rutile GeO2 (space group P42/mnm), interstitial Ag
functional: r2SCAN with HSE06 band edges
remark: a lower state may be missing; less sure for a partly filled d or f shell; an unsure finite-size correction; the host's gap may be too narrow
triple donor level (+3/+2) above Ev: 0.88 eV
triple donor level (+3/+2) below Ec: 2.88 eV

amorphous multicomponent oxide with In, Ga and Zn cations in a mole ratio of 1:2:1, Zn atom (bonded to 4 O at 1.93 to 2.03 Å), defect-free, quenched sample 7
functional: r2SCAN with semicore states
remark: such values missed their lab check; a learned potential made the glass
⁶⁷Zn quadrupole coupling constant (C_Q): 17.9 MHz

Ir(111) with a quarter monolayer of O adsorbed at fcc hollows in a (2×2) pattern, C atom (in C7H9; bonded to 2 H and 2 C) of the adsorbed product of the step Ru(EtCp)2 → Ru(EtCp)* + EtCp*, coverage 0.98 per nm²
functional: PBEsol ΔSCF on r2SCAN+rVV10 geometries
remark: not checked against measurements; the product may have lower forms
core-level C 1s binding-energy shift (relative to C bonded to 2 H and 2 C in gaseous Ru(EtCp)2, after adding the adsorbate-free surface's work function): -0.11 eV

β-Ga2O3, C–Li defect pair (C_O–Li_Ga), charge +1, spin 1/2, on the Ga site with 6 O at a mean 2.00 Å and the O site with 4 Ga at a mean 2.01 Å, about Cs symmetry
functional: PBEsol on HSE06 geometries
remark: this charge is never the stable one
total spin population on the C atoms: 0.53 electrons
total spin population on the Ga atoms: 0.12 electrons
total spin population on the Li atoms: 0.05 electrons
total spin population on the O atoms: 0.30 electrons

diamond cubic Si (space group Fd-3m, No. 227), B–Fe defect pair (B_Si–Fe_i), net spin 4 μB at charge +1 and 3 μB at charge 0
functional: DD-r2SCAN
remark: such values missed their lab check
emission linewidth at 0 K for electron capture by the +1 charge state: 0.11 eV

bare amorphous InGaZnO4, band of the umbrella of CH3 bonded to Ga (one mode per cell) at the reacting site before the step AlMe2* → AlMe* + Me* (earlier: AlMe3 monomer dissociates at its bond to Me), 1.2 nm² cell
functional: DFT (PBEsol)
remark: not checked against measurements; one small patch, and a learned potential made the glass
IIR per cell (E ⊥ surface): 1.5 km/mol

zinc-blende SeZn, Fe interstitial, charge +1, 3 unpaired electrons, no free-carrier scattering, 1e20 defects/cm³
functional: HSE06 (partly with r2SCAN force constants) + T-matrix and Boltzmann transport
remark: the same calculation in r2SCAN missed its lab check on dopants that give free carriers; the defect's scattering is probably a little low; leaves out scattering by the defect's spin or reorientation
κ_lat at room temperature with defect-induced IFC changes alone (defect mass set to zero): 14.3 W m-1 K-1

monoclinic HfO2 (space group P21/c), Sn on Hf's site next to Zr on Hf's site, charge -1, spin 1/2, about C1 symmetry
functional: DD-PBE0 on HSE06 geometries
remark: this charge is never the stable one
total spin population on the Hf atoms: 0.07 electrons
total spin population on the O atoms: 0.50 electrons
total spin population on the Sn atoms: 0.40 electrons
total spin population on the Zr atoms: 0.02 electrons

the gas-phase oxidative addition Rh(C2H4)(acac) + H2S → RhH(C2H4)(acac)(SH), acac: acetylacetonate
functional: PW6B95-D3(BJ)//ωB97X-D3(BJ)
remark: the same calculation in ωB97M-V missed its lab check on activation energies
enthalpy of activation at 298 K (singlet pathway, from separated reactants): -95.3 kJ/mol

MgO(111) pre-hydroxylated to 13.1 bridging OH/nm², with 6.6 OH/nm² subsequently displaced by Br, removal of one surface atom as MgBr2(g), 0.92 nm² cell
functional: rev-vdW-DF2//r2SCAN+rVV10
remark: not checked against measurements; a rebuilt layer, which a real surface needn't reach; an upper bound
lowest removal energy found among the sites, with any ligands supplied by the surface: 1.70 eV

defect complex V_O + 2 H near the heterointerface of an amorphous HfO2 film on amorphous SiO2, 1.5 Å into the amorphous SiO2 from interface 1
functional: r2SCAN meta-GGA
remark: one site in one model; not checked against measurements
binding energy, positive = bound, referenced to 2 separate H interstitial atoms 4.0 Å into the amorphous SiO2, at EF = E_mid(a-HfO2): 2.29 eV

TiAl3 intermetallic (space group I4/mmm, No. 139), Ar hopping between interstitial positions, at rest Ar takes a site of Al and pushes that atom out
functional: r2SCAN meta-GGA
remark: not checked against measurements; the lowest interstitial has a host atom off its site, which may take a high barrier to reach; in the undisturbed crystal it would dissolve less, bind to vacancies much more strongly and perhaps move faster; reaching this path from the most stable site may cost more
Em in the (001) plane (w/o ZPE): 1.40 eV
ZPE-corrected diffusion barrier in the (001) plane: 1.40 eV

Si-Ge bond breaking by OH⁻(aq) in SiGe modeled as a Si(GeH3)(OH)2-GeH3 cluster, 6 further explicit waters, etchant at 1 mol/L, associative path
functional: B3LYP-D4/C-PCM
remark: this method missed its lab check; ωB97M-V's barriers for Ge and SiGe are far above those from measured etch rates
Gibbs free energy increase at 25 °C between the two points that define the ωB97M-V barrier: 68.4 kJ/mol

zinc-blende AsGa (space group F-43m, No. 216), W interstitial, charge +2, spin 1, about C3v symmetry, nucleus: Ga with 4 As at 2.44 to 2.48 Å, 4.72 Å from the atom with the most spin, mean of 6 alike
functional: HSE06 hybrid DFT
remark: the isotropic part lacks core polarization
⁶⁹Ga principal hyperfine coupling constant (smallest in magnitude): 6.38 MHz
middle principal value of A(⁶⁹Ga) by magnitude: 6.49 MHz
principal value of A(⁶⁹Ga) with the greatest magnitude: 8.72 MHz

amorphous indium-zinc oxide (2:1 In:Zn), O atom (neighbours In at 2.13 Å (which has 6 O), In at 2.17 Å (6 O), In at 2.17 Å (5 O); 2.62 Å from the defect) at an O vacancy holding two H (charge 0; as two H on metals; the missing O was bonded to 2 In and 2 Zn; nearest metals Zn at 2.1 Å, In at 2.3 Å, In at 2.5 Å, In at 3.0 Å and Zn at 3.3 Å)
functional: HSE06 ΔSCF on r2SCAN geometries
remark: not checked against measurements; a learned potential made the glass; includes a lasting rearrangement of the glass
O 1s XPS binding energy shift vs. the mean over O atoms in the defect-free film: -0.87 eV

aqueous H2O2 etch step on an oxidized Ti nitride surface (cluster TiF3-NHTi(OH)3, Ti-N bond broken, O-O bond kept), 3 further explicit waters, etchant at 1 mol/L, a path on which the metal first binds the new group
functional: LC-ωPBE-D3(BJ)/SMD//B3LYP-D4
remark: this method missed its lab check; includes the metal's uptake of water; the metal may hold too few waters; forms with a further bridge, which can be much lower, were left out
ΔG of the reactant complex vs. separated reactants (25 °C): -75.6 kJ/mol
ΔG‡(TS1) vs. separated reactants (Ti–O formation, 25 °C): -49.4 kJ/mol
ΔG for forming the first intermediate, with the bond unbroken and a new non-water ligand on the metal, from the separate reactants at 25 °C: -69.8 kJ/mol
G_rel of the 2nd TS (H transfer, 25 °C, reference: reactants at infinite separation): -65.8 kJ/mol
free energy of intermediate 2, with the bond unbroken and a new non-aqua ligand on the metal centre, relative to the isolated reactants at 25 °C: -85.6 kJ/mol
Gibbs free energy of TS3 (H transfer) relative to the separated reactants at 25 °C: -84.0 kJ/mol